Calculated properties

1. orthorhombic V3Ga (No. 65): GGA-PBE volume 14 Å³/atom